PBEsol+DMFT gives Hf2CrSi2 (P4/mbm) a maximum PM-phase persistent d-shell moment of 0.573 Bohr magnetons, a largest instantaneous d-shell magnetic moment of 2.064 Bohr magnetons and a QP mass enhancement of 1.357.
r2SCAN gives Pt on the Pd site (Pt_Pd) in monoclinic Ca₂Pd₂Cu (C2/m) (on 1 of 12 sublattice sites) a substitution energy E_sub of -0.64 eV.
r2SCAN+SOC predicts that Cu on a lattice site (Cu_Ag) (site 2 of 2) in 4H-metallic silver (P6₃/mmc) (on 1 of 36 sublattice sites) has a substitution energy E_sub of 0.42 eV.
LDA gives Cl on the Te site (Cl_Te) (site 1 of 6) in trigonal TiMo₃Se₂Te₆ (P3m1) (on 1 of 18 sublattice sites) a density of states within about 0.4 eV of the Fermi energy of 0.456 states/eV per atom.
r2SCAN predicts that As on the Al site (As_Al) (site 3 of 3) in orthorhombic FeAl₆ (Cmcm) (on 1 of 24 sublattice sites) has a substitution energy E_sub of 1.18 eV.
r2SCAN predicts that the (112̄0) surface plane of rhombohedral LaIrAl₂ (R3m) (d_slab = 10.9 Å) has a density of states within about 0.2 eV of the Fermi energy of 0.520 states/eV per atom.
HISS gives tetragonal Rb₂PtBr₂I₄ (I4/mmm) a calculated width of the largest electronic gap close to EF of 1.571 eV and a calculated energy separation between the highest filled and lowest empty states of 1.571 eV.
HSE12s predicts that a (100)-oriented film of AgIn (≈13-Å-thick layer with the outermost In substituted by Sn, indices in the ordered crystal's lattice basis) has a density of states within about 0.2 eV of the Fermi energy of 0.369 states/eV per atom.
HSE06 predicts that tetragonal NaLi₂TeF (P4/mmm) has a calculated E_gap of 3.71 eV.
PBEsol gives tetragonal Fe₃Pd₂ (P4/mmm) an elastic tensor component C13 of 165.5 GPa, an elastic tensor component C33 of 269.0 GPa, an elastic tensor component C44 of 106.0 GPa, a largest local spin magnetic moment μ_spin of 2.951 Bohr magnetons and a Poisson's ratio νH in the Hill approximation of 0.319.
HSE06 predicts that a neutral vacancy on the S sublattice (V_S) (site 2 of 2) in triclinic HgGa₂S₂Se₂ (P1) (35-atom cell, chemical potentials of the pure elements) has a ΔEf of 2.21 eV.
HSE06 gives a neutral Sb-on-Ga antisite defect (Sb_Ga) (next to 1 In, 1 P and 2 Sb) in triclinic In₃Ga₃P₄Sb₂ (P1) (supercell of 36 atoms) a density of states within about 0.4 eV of the Fermi energy of 0.025 states/eV per atom.
SOGGA gives a neutral vacancy on the C sublattice (V_C) (site 1 of 3) in monoclinic Ti₅Nb₃C₄ (Cm) (24-atom cell, chemical potentials of the pure elements) (remark: doubtful: it includes the strain energy of another functional's geometry) a ΔEf of 2.76 eV.
HISS gives Cu on the W site (Cu_W) in hexagonal WRh₃ (P6₃/mmc) (on 1 of 6 sublattice sites) a density of states within about 0.4 eV of the Fermi energy of 0.519 states/eV per atom.
r2SCAN gives the (010) surface of NbCoB2 (Pnma) (4.7 Å film) a specific surface energy of 3.36 J m⁻².
TM predicts that Co on the Cr site (Co_Cr) in cubic TiCr₂ (Fd3̄m) (x_Co = 6.25%) has a density of states within about 0.4 eV of the Fermi energy of 0.741 states/eV per atom.